Q: What does SOGGA give for Sr6Pt2Au (11-20) [P-31m, no. 162] (t_film = 7.4 Å)?
A: The density of states within about 0.2 eV of the Fermi level is 0.616 states/eV per atom.

Task: estimate the OFR2 result for neutral N in an interstitial position in Pd6AgBi [P4/mmm, no. 123] (vs. pure elements, 32 atoms/cell) (remark: doubtful: it includes the strain energy of another functional's geometry).
Answer: formation energy 1.77 eV

Task: estimate the r2SCAN result for neutral antisite Si on the Ga sublattice in ordered Ba0.5Ca0.5GaSi [P63/mmc, no. 194] (vs. pure elements, 36 atoms/cell).
Answer: formation energy 0.43 eV

Q: What does PBEsol+SOC give for HfFe2Ni3 [Imm2, no. 44]?
A: The density of states within about 0.4 eV of the Fermi level is 0.983 states/eV per atom, the largest spin moment on one atom is 2.219 μB and the largest orbital moment on one atom, in size is 0.055 μB.

Q: What does r2SCAN give for the (11-20) surface of Ni7Cu2 [P-31m] (8.5 Å film)?
A: The magnetic moment is 0.54 μB per atom.

Q: What does r2SCAN give for LaTl2BiSe4 [P2/m, no. 10]?
A: The bulk modulus is 39 GPa.

Task: estimate the PBEsol result for Ga substituting for Sn (7-fold site) in Pd2NiSn4 [R-3m] (1 in 16).
Answer: density of states within about 0.4 eV of the Fermi level 0.372 states/eV per atom

Task: estimate the PET-MAD-S 1.6 (machine-learned potential) result for Hf substituting for Zn in CuZn [R-3m, no. 166] ((111)-oriented, in-plane biaxial strain of +1.5%, 1 of 16 sites doped).
Answer: substitution energy 0.57 eV

Task: estimate the r2SCAN result for S substituting for O (1-fold site) in rubidium indium molybdate [P-3m1, no. 164] (sublattice concentration 1/24).
Answer: lattice constant a 5.866 Å, lattice constant c 7.625 Å, mean distance from the doped site to its nearest neighbour 2.179 Å and change in volume per atom 0.739 %

Q: What does r2SCAN give for ZnGaNO [Pmc21, no. 26]?
A: The formation energy is -1.14 eV per atom.

Task: estimate the r2SCAN+rVV10 result for Te substituting for Bi in Cs2LiBi [Cmcm, no. 63] (sublattice concentration 1/8).
Answer: calculated widest gap near the Fermi level 0.910 eV and calculated gap between filled and empty levels 0.000 eV

Task: estimate the mBJ result for ordered In0.5Al0.5ScO3 [Cm, no. 8].
Answer: calculated band gap 5.13 eV